formula & system & method & remark & theoretical mean energy of the second-lowest minority-spin in-gap impurity band relative to the VBM [eV] & theoretical lowest energy of the second-lowest minority-spin intragap impurity band above the VB edge [eV] & theoretical top of the second-lowest minority-spin impurity band in the band gap, measured from the valence-band maximum [eV] & filling fraction of the second-lowest in-gap impurity band in the minority-spin channel [%] & In site projection of the second-lowest impurity band in the minority-spin gap [%] & weight of the second-lowest minority-spin in-gap impurity band on the atoms neighboring In [%] \\
\hline
4H-SiC (space group P6₃mc) with 0.781% of the C atoms replaced by In (3.8×10²⁰ cm⁻³) & neutral dopants periodically arranged on hexagonal sites (4 Si neighbors, symmetry 3m), undoped lattice constants from r2SCAN, SOC omitted & TASK on r2SCAN geometries & not checked against measurements; another form is close in energy, and other methods may prefer it & 1.78 & 1.59 & 2.01 & 50 & 33 & 26 \\